When a surface Ru atom (bonded to H and 9 Ru, and to C and Si of the adsorbate; 0.1 Å above the adsorbate-free surface's top heavy atom) beside reacted SiMe3(OEt) (split into C4H11OSi (on Ru) and CH3 (on Ru)) on clean Ru(0001) (coverage 0.99 × 10¹⁴ cm⁻²) is calculated with r2SCAN ΔSCF on r2SCAN+rVV10 geometries (remark: its lab check passed, but had no case like this; other products may be lower), the ruthenium 3d5/2 electron binding energy below the Fermi level after calibration against a single experimental peak is 279.76 eV, the ΔBE(Ru 3d5/2) vs. the substrate peak is -0.23 eV, the Ru 3d5/2 CLS in the initial-state approximation, relative to the substrate peak is -0.18 eV and the screening component of the substrate-referenced ruthenium 3d5/2 binding-energy shift is -0.05 eV.